A (100)-oriented slab of HfAu$_{4}$Ga (approximately 7 Å in thickness, {110}-oriented with respect to the parent tetragonal axes) was studied in r²SCAN, where its workfunction equals 4.75 eV.
Within rev-vdW-DF2, Ca2AlTaO6 (P21/c) (remark: doubtful: it includes the strain energy of another functional's geometry) is found to have a ΔE$_{f}$ of -3.34 eV atom⁻¹.